Simulation summary

- Ru₅Ir₄ (space group I4/mmm), (100)-oriented surface, d_slab = 16.1 Å: SG4 (remark: doubtful: it includes the strain energy of another functional's geometry) surface energy σ 3.6 J/m2
- MgZn₃S₄ (space group Cm), (010)-oriented surface, d_slab = 7.7 Å: SG4 (remark: doubtful: it includes the strain energy of another functional's geometry) surface energy σ 0.4 J/m2